compound & functional & remark & result \\
\hline
trigonal B$_2$O$_3$ (01$\bar{1}$1) with a cubic CsBr (110) overlayer & r2SCAN+rVV10 with HSE06 band edges & - & valence-band offset (CsBr minus B$_2$O$_3$) 2.67 eV; conduction-band offset (CsBr minus B$_2$O$_3$) -0.274 eV \\
tetragonal BaTiO$_3$ (100) with a cubic RbF (100) overlayer & r2SCAN+rVV10 with HSE06 band edges & - & valence-band offset (RbF minus BaTiO$_3$) -2.60 eV; conduction-band offset (RbF minus BaTiO$_3$) 1.86 eV \\
orthorhombic CaSnO$_3$ (100) with a tetragonal ZnF$_2$ (100) overlayer, coincidence cell 2 & r2SCAN+rVV10 with HSE06 band edges & - & valence-band offset (ZnF$_2$ minus CaSnO$_3$) -1.75 eV; conduction-band offset (ZnF$_2$ minus CaSnO$_3$) 0.197 eV \\
Fm-3m Li2Te(110) on F-43m GaN(100), fit 2 & r2SCAN+rVV10 with HSE06 band edges & - & valence-band offset (Li$_2$Te minus GaN) 0.161 eV; conduction-band offset (Li$_2$Te minus GaN) 0.0765 eV \\
tetragonal CuGaS$_2$ (101) with a tetragonal CaZnF$_4$ (101) overlayer & r2SCAN+rVV10 with HSE06 band edges & - & valence-band offset (CaZnF$_4$ minus CuGaS$_2$) -4.21 eV; conduction-band offset (CaZnF$_4$ minus CuGaS$_2$) 1.43 eV \\
tetragonal GeO$_2$ (110) with a rhombohedral BaB$_2$O$_4$ (11$\bar{2}$0) overlayer & r2SCAN+rVV10 with HSE06 band edges & - & valence-band offset (BaB$_2$O$_4$ minus GeO$_2$) 0.819 eV; conduction-band offset (BaB$_2$O$_4$ minus GeO$_2$) 3.79 eV \\
orthorhombic Ge$_2$ON$_2$ (110) with a hexagonal AlN (11$\bar{2}$0) overlayer & r2SCAN+rVV10 with HSE06 band edges & - & valence-band offset (AlN minus Ge$_2$ON$_2$) 0.801 eV; conduction-band offset (AlN minus Ge$_2$ON$_2$) 1.99 eV \\
monoclinic Ag$_2$ZnSiS$_4$ (010) with a tetragonal SrHCl (001) overlayer & r2SCAN+rVV10 with HSE06 band edges & - & valence-band offset (SrHCl minus Ag$_2$ZnSiS$_4$) -0.126 eV; conduction-band offset (SrHCl minus Ag$_2$ZnSiS$_4$) 1.93 eV \\
hexagonal AcBr$_3$ (10$\bar{1}$0) with an orthorhombic BaCl$_2$ (001) overlayer & r2SCAN+rVV10 with HSE06 band edges & - & valence-band offset (BaCl$_2$ minus AcBr$_3$) -0.354 eV; conduction-band offset (BaCl$_2$ minus AcBr$_3$) 0.968 eV \\
R-3m CdCl2(0001) on P63/mmc WSe2(0001) & r2SCAN+rVV10 with HSE06 band edges & - & valence-band offset (CdCl$_2$ minus WSe$_2$) -3.70 eV; conduction-band offset (CdCl$_2$ minus WSe$_2$) -0.250 eV \\
Pm-3m KMgF3(110) on P41212 SiO2(100) & r2SCAN+rVV10 with HSE06 band edges & - & valence-band offset (KMgF$_3$ minus SiO$_2$) -0.921 eV; conduction-band offset (KMgF$_3$ minus SiO$_2$) 1.32 eV \\
orthorhombic La$_2$TiO$_5$ (100) with a cubic BaO (100) overlayer & r2SCAN+rVV10 with HSE06 band edges & - & valence-band offset (BaO minus La$_2$TiO$_5$) 0.691 eV; conduction-band offset (BaO minus La$_2$TiO$_5$) -1.18 eV \\
orthorhombic SrCaGe (001) with a cubic LiI (100) overlayer, coincidence cell 2 & r2SCAN+rVV10 with HSE06 band edges & - & valence-band offset (LiI minus SrCaGe) -3.60 eV; conduction-band offset (LiI minus SrCaGe) 0.512 eV \\
P63/mmc InSe(0001) on R-3 CrGeTe3(0001) & r2SCAN+rVV10 with HSE06 band edges & - & valence-band offset (InSe minus CrGeTe$_3$) -0.454 eV \\
cubic RbGeI$_3$ (100) with a cubic NaBr (100) overlayer & r2SCAN+rVV10 with HSE06 band edges & - & valence-band offset (NaBr minus RbGeI$_3$) -2.36 eV; conduction-band offset (NaBr minus RbGeI$_3$) 2.62 eV \\
orthorhombic InVO$_4$ (011) with a monoclinic BiO$_2$ (100) overlayer & r2SCAN+rVV10 with HSE06 band edges & - & valence-band offset (BiO$_2$ minus InVO$_4$) 2.00 eV; conduction-band offset (BiO$_2$ minus InVO$_4$) -0.334 eV \\
Fm-3m NaCl(100) on I4/mmm Ca4P2O(001) & r2SCAN+rVV10 with HSE06 band edges & - & valence-band offset (NaCl minus Ca$_4$P$_2$O) -4.02 eV; conduction-band offset (NaCl minus Ca$_4$P$_2$O) 0.632 eV \\
F-43m AlP(110) on Pnma GdScO3(100) & r2SCAN+rVV10 with HSE06 band edges & 4f levels left out & valence-band offset (AlP minus GdScO$_3$) 2.21 eV; conduction-band offset (AlP minus GdScO$_3$) -1.81 eV \\
orthorhombic Gd$_3$GaO$_6$ (110) with a trigonal SiO$_2$ (10$\bar{1}$0) overlayer & r2SCAN+rVV10 with HSE06 band edges & 4f levels left out & valence-band offset (SiO$_2$ minus Gd$_3$GaO$_6$) -2.04 eV; conduction-band offset (SiO$_2$ minus Gd$_3$GaO$_6$) 0.498 eV \\
tetragonal Ca$_4$P$_2$O (001) with a cubic KCl (100) overlayer, coincidence cell 2 & r2SCAN+rVV10 with HSE06 band edges & - & valence-band offset (KCl minus Ca$_4$P$_2$O) -4.21 eV; conduction-band offset (KCl minus Ca$_4$P$_2$O) 0.347 eV \\
Fm-3m SrF2(110) on Pbcm CaNb2O4(100) & r2SCAN+rVV10 with HSE06 band edges & - & valence-band offset (SrF$_2$ minus CaNb$_2$O$_4$) -6.33 eV; conduction-band offset (SrF$_2$ minus CaNb$_2$O$_4$) 0.651 eV \\
cubic BN (110) with a cubic La$_2$Zr$_2$O$_7$ (110) overlayer & r2SCAN+rVV10 with HSE06 band edges & - & valence-band offset (La$_2$Zr$_2$O$_7$ minus BN) -0.906 eV; conduction-band offset (La$_2$Zr$_2$O$_7$ minus BN) -1.15 eV \\
I-42d ZnSiAs2(100) on I4/mmm K2HgO2(001) & r2SCAN+rVV10 with HSE06 band edges & - & valence-band offset (ZnSiAs$_2$ minus K$_2$HgO$_2$) -0.563 eV; conduction-band offset (ZnSiAs$_2$ minus K$_2$HgO$_2$) -2.16 eV \\
orthorhombic K$_2$S$_3$ (010) with a tetragonal WO$_3$ (001) overlayer & r2SCAN+rVV10 with HSE06 band edges & - & valence-band offset (WO$_3$ minus K$_2$S$_3$) -1.49 eV; conduction-band offset (WO$_3$ minus K$_2$S$_3$) -2.19 eV \\
Fm-3m NaCl(100) on Fm-3m Ba2MgWO6(100) & r2SCAN+rVV10 with HSE06 band edges & - & valence-band offset (NaCl minus Ba$_2$MgWO$_6$) 0.00820 eV; conduction-band offset (NaCl minus Ba$_2$MgWO$_6$) 2.40 eV \\
cubic CuI (100) with a cubic NaCl (100) overlayer & r2SCAN+rVV10 with HSE06 band edges & - & valence-band offset (NaCl minus CuI) -3.62 eV; conduction-band offset (NaCl minus CuI) 0.512 eV \\
trigonal AlPO$_4$ (0001) with a hexagonal BaAgSb (0001) overlayer & r2SCAN+rVV10 with HSE06 band edges & - & valence-band offset (BaAgSb minus AlPO$_4$) 5.49 eV; conduction-band offset (BaAgSb minus AlPO$_4$) -1.99 eV \\
orthorhombic BaTiO$_3$ (100) with a cubic BaSnO$_3$ (100) overlayer & r2SCAN+rVV10 with HSE06 band edges & - & valence-band offset (BaSnO$_3$ minus BaTiO$_3$) -0.383 eV; conduction-band offset (BaSnO$_3$ minus BaTiO$_3$) -1.31 eV \\
R-3m Ba3Nb2O8(0001) on P-3m1 Pr2O3(0001) & r2SCAN+rVV10 with HSE06 band edges & 4f levels left out & valence-band offset (Ba$_3$Nb$_2$O$_8$ minus Pr$_2$O$_3$) -0.755 eV; conduction-band offset (Ba$_3$Nb$_2$O$_8$ minus Pr$_2$O$_3$) 0.239 eV \\
Fm-3m BaF2(110) on P21/c Ba2TiO4(10-1) & r2SCAN+rVV10 with HSE06 band edges & - & valence-band offset (BaF$_2$ minus Ba$_2$TiO$_4$) -2.55 eV; conduction-band offset (BaF$_2$ minus Ba$_2$TiO$_4$) 0.521 eV \\
cubic PbTe (100) with a cubic BaTe (100) overlayer & r2SCAN+rVV10 with HSE06 band edges & - & valence-band offset (BaTe minus PbTe) -0.529 eV; conduction-band offset (BaTe minus PbTe) 1.13 eV \\
C2/c Ta2O5(100) on P2/c NiWO4(120) & r2SCAN+rVV10 with HSE06 band edges & - & valence-band offset (Ta$_2$O$_5$ minus NiWO$_4$) -1.04 eV; conduction-band offset (Ta$_2$O$_5$ minus NiWO$_4$) -0.244 eV \\